Calculated properties

DFT-PBEsol run on GaAlSb2 in P3m1, (11-20) surface, 8.8 Å film finished: calculated smallest valence-to-conduction band gap at the same k-point = 1.290 eV
DFT-PBE run on PbCd2S3 in Imm2, (100) surface, 8.4 Å film finished: calculated smallest valence-to-conduction band gap at the same k-point = 1.852 eV